Simulation summary

the Σ83 (119)[1-10] symmetric tilt grain boundary in rock-salt TiN; RPBE (remark: not checked against measurements); grain-boundary energy, γ<sub>GB</sub>: 1.794 J/m2
sigma-3 [1-10] tilt boundary joining the (44-5) plane of one bcc W grain to the (-2-27) plane of the other; DFT (r2SCAN) (remark: this method missed its lab check); grain-boundary energy γ<sub>GB</sub>: 1.233 J/m2; ΔV/A: 0.12 Å
Σ13 (320)[001] symmetric tilt grain boundary in rock-salt HfN; RPBE (remark: not checked against measurements); grain-boundary energy, γ<sub>GB</sub>: 1.705 J/m2
the Σ3 (33-1)/(1 1 13)[1-10] asymmetric tilt grain boundary in fcc Cu; RPBE (remark: the same calculation in r2SCAN missed its lab check); grain-boundary energy, γ<sub>GB</sub>: 0.467 J/m2
the Σ19 (331)[1-10] symmetric tilt grain boundary in rock-salt TaC; RPBE (remark: not checked against measurements); grain-boundary energy, γ<sub>GB</sub>: 1.813 J/m2
asymmetric 48.6° grain boundary (2 -5 0)/(-14 -1 8) (Σ87) in fcc Rh; DFT (r2SCAN) (remark: not checked against measurements); grain-boundary energy γ<sub>GB</sub>: 1.69 J/m2
(21-31) twin–matrix interface in WC-type WC; DFT-PBEsol (remark: not checked against measurements); grain-boundary energy, γ<sub>GB</sub>: 3.751 J/m2
(103)[010] symmetric tilt grain boundary in C11b MoSi<sub>2</sub>; DFT (r2SCAN) (remark: not checked against measurements); grain-boundary energy γ<sub>GB</sub>: 0.788 J/m2; ΔV/A: 0.00 Å
the asymmetric 55° grain boundary (-11 7 4 1)/(-3 4 -1 -6) in hcp Ru; DFT (r2SCAN) (remark: not checked against measurements); grain-boundary energy γ<sub>GB</sub>: 2.19 J/m2
the Σ51 (117)[1-10] symmetric tilt grain boundary in fcc Au; DFT-PBEsol (remark: the same calculation in r2SCAN missed its lab check); grain-boundary energy, γ<sub>GB</sub>: 0.459 J/m2
(50-51) twin in WC-type MoP; DFT-PBEsol (remark: not checked against measurements; a lower structure may exist; may depend on the cell's size); grain-boundary energy, γ<sub>GB</sub>: 1.438 J/m2
Σ13 (111) twist grain boundary in fcc Ir; DFT (r2SCAN) (remark: this method missed its lab check); grain-boundary energy γ<sub>GB</sub>: 0.919 J/m2; ΔV/A: 0.13 Å
asymmetrical [110] tilt boundary (0 0 1)∥(-2 2 1) (70.5° misorientation) in RuAl with the CsCl structure; DFT-PBEsol (remark: not checked against measurements); grain-boundary energy γ<sub>GB</sub>: 1.25 J/m2
Σ19 (32-50)[0001] symmetric tilt grain boundary in hcp Zr; DFT (r2SCAN) (remark: this method missed its lab check; r2SCAN puts another bulk phase lower; a lower structure may exist; may depend on the cell's size); grain-boundary energy, γ<sub>GB</sub>: 0.505 J/m2; ΔV/A: 0.04 Å
Σ43 (761)[-111] symmetric tilt grain boundary in diamond-cubic Si; hybrid DFT (HSE06) (remark: not checked against measurements; may depend on the cell's size); grain-boundary energy, γ<sub>GB</sub>: 0.585 J/m2
Σ43 (335)[1-10] symmetric tilt grain boundary in fluorite CoSi2; DFT (r2SCAN) (remark: not checked against measurements); grain-boundary energy γ<sub>GB</sub>: 1.185 J/m2; ΔV/A: 0.10 Å
Σ17 (334)[1-10] symmetric tilt grain boundary in bcc Mo; DFT (r2SCAN) (remark: this method missed its lab check); grain-boundary energy γ<sub>GB</sub>: 1.998 J/m2; ΔV/A: 0.20 Å
Σ3 asymmetric tilt grain boundary joining (110) and (114) planes about a [1-10] tilt axis in CsCl-type NiAl; RPBE (remark: not checked against measurements); grain-boundary energy, γ<sub>GB</sub>: 0.682 J/m2
the Σ67 (776)[1-10] symmetric tilt grain boundary in bcc Ta; DFT-PBEsol (remark: the same calculation in r2SCAN missed its lab check; may depend on the cell's size); grain-boundary energy, γ<sub>GB</sub>: 1.488 J/m2
asymmetric 46.4° grain boundary (12 -11 5)/(16 -3 -5) (Σ29) in L12 Al3Sc; DFT-PBEsol (remark: not checked against measurements); grain-boundary energy γ<sub>GB</sub>: 1.09 J/m2
(31-43) twin boundary in A3 Hf; RPBE (remark: the same calculation in r2SCAN missed its lab check; may depend on the cell's size; the boundary is a wide layer); grain-boundary energy, γ<sub>GB</sub>: 0.855 J/m2
Σ55 (9-52)[11-2] symmetric tilt grain boundary in fcc Al; RPBE (remark: the same calculation in r2SCAN missed its lab check); grain-boundary energy, γ<sub>GB</sub>: 0.480 J/m2
the (411) twin boundary in rutile TiO2; DFT-PBEsol (remark: not checked against measurements; may depend on the cell's size; a lower structure may exist; the boundary is a wide layer); grain-boundary energy, γ<sub>GB</sub>: 0.945 J/m2
Σ21 (4-21)[11-2] symmetric tilt grain boundary in rock-salt ZrN; DFT-PBEsol (remark: not checked against measurements); grain-boundary energy, γ<sub>GB</sub>: 2.443 J/m2